First-principles data

r2SCAN+rVV10 gives NbOIBr2 in C2 a 46 component of the elastic stiffness tensor in Voigt notation of 1.1 GPa. r2SCAN+rVV10 predicts that Rb₂Pt(OH)₆ in P3̄, #147 has an average Rb Bader charge of 0.89 e, an average Pt Bader charge of 1.63 e, an average O Bader charge of -1.14 e and an average H Bader charge of 0.57 e. DFT (r2SCAN) predicts that ZrNiP₂ in P4/nmm, #129 has a DOS at the Fermi level of 0.25 per eV per atom. r2SCAN+rVV10 predicts that Ca3SbP in Pmma has a ΔHf of -1.23 eV per atom. r2SCAN+rVV10 predicts that Ca₄BiSbS in I4mm, #107 has an electron band mass of 0.37 m0. DFT (r2SCAN) gives Sr₂LuSbO₆ in C2/m, #12 a ΔHf of -2.95 eV per atom. DFT (r2SCAN) gives K₂VO₂(PO₄) in P2₁/c, #14 a potassium 3p occupation number per atom of 6.0, a centre of gravity of the occupied K 3p states with respect to the top of the valence band of -10.71 eV, a vanadium 3d occupation number per atom of 3.0, a centre of gravity of the occupied V 3d states with respect to the top of the valence band of -2.62 eV, a phosphorus 3p occupation number per atom of 1.0 and a centre of gravity of the occupied P 3p states with respect to the top of the valence band of -4.49 eV. r2SCAN+U predicts that WO₂F in C2/c, #15 has an avg. Bader vol. (W) of 10.0 Å³, an avg. Bader vol. (O) of 15.7 Å³ and an avg. Bader vol. (F) of 14.3 Å³. DFT (r2SCAN) predicts that MgFeRhPt in F4̄3m, #216 has a Fe 3d contribution to N(EF) in states per eV per Fe atom of 1.36, a Rh 4d contribution to N(EF) in states per eV per Rh atom of 0.92 and a Pt 5d contribution to N(EF) in states per eV per Pt atom of 0.60. r2SCAN+U+rVV10 gives CuCoBr₄ in I4̄, #82 an electron eff. mass (ab plane) of 8.7 m0 and an electron m* (∥ c) of 6.7 m0. DFT (r2SCAN) gives Ba₂Cu₁₅Zn₂ in R3̄m, #166 an interband contribution to ε2 at 3 eV of 8.9 and an interband contribution to ε2 at 5 eV of 4.8. DFT (r2SCAN) predicts that Cu2HfSeS2 in C2/m has a shortest Cu–S bond length of 2.25 Å, a shortest Cu–Se bond length of 2.36 Å and a shortest Hf–S bond length of 2.50 Å.